Calculated properties

[DD-r2SCAN] beta-N4Si3 [P63/m], Au-on-Si substitution, total spin moment of 0 μB in the -1 charge state and 1 μB in the -2 charge state, with a metastable structure in the -1 charge state (remark: a lower electronic state was found): configuration-coordinate difference ΔQ between the q = -1 and q = -2 equilibrium geometries = 3.26 amu^½ Å, largest single-atom relaxation between charge states -1 and -2 = 0.21 Å